Compound, Space group, Functional, Elastic constant C44 [GPa], Polycrystalline Poisson's ratio ν (Hill average), vL (polycrystal) [km s⁻¹], Shear sound speed (polycrystalline) [km s⁻¹], Debye temperature from elastic constants [K]
ordered Cd0.25Zn0.75Se0.5Te0.5, R3m, DFT-PBEsol, 18.52, 0.321, 3.766, 1.934, 216.2
W2RuPt, P4/mmm, PET-OMAD-S (machine-learned potential), 196.8, 0.274, 5.289, 2.950, 398.6